Calculated properties

PET-OMAD-S (machine-learned potential) run on Cs2HgPbSe4 [No. 82] finished: compression modulus = 17 GPa
TM run on B2PSb [No. 115] finished: mean atomic volume = 14.3 Å3/atom
BEEF-vdW run on Pt5Au [No. 123], (001) plane strained biaxially by +2.4% (remark: doubtful) finished: total energy per atom referenced to zero strain = 6.504 meV atom⁻¹
r2SCAN run on SrAg [Pm-3m] finished: electron-phonon coupling strength λ = 0.401, electron mean free path at 300 K = 8.662 nm